Calculated properties

According to PBE, a sheet of SbVTe₃Se has a D(E) averaged from about 0.4 eV below to about 0.4 eV above EF of 0.531 states/eV per atom, a spin polarization P close to the Fermi level of 39.17 % and a largest local magnetic moment (spin contribution) of 1.162 μB.
At the optB88-vdW level, Cd substituting for Li in Li2AgP (P63/mmc) (25% Cd) shows a D(E) averaged from about 0.4 eV below to about 0.4 eV above EF of 0.214 states/eV per atom.
At the r²SCAN level, a neutral lattice vacancy (site 2 of 2) in Rh (P6₃/mmc) (36-atom simulation cell) shows a D(E) averaged from about 0.4 eV below to about 0.4 eV above EF of 1.460 states/eV per atom.
According to PBE, Ga-site Sn in YGa₂ (P6/mmm) (x_Sn = 6.25%) has a D(E) averaged from about 0.4 eV below to about 0.4 eV above EF of 0.425 states/eV per atom.